{"formula": "Ni3Cu2Ga2", "sg": "C2/m", "xc": "r2SCAN", "absorption of a small sphere in water (400 to 700 nm) [μm²/μm³]": 22, "absorption of a small sphere in water (700 to 1350 nm) [μm²/μm³]": 4.6}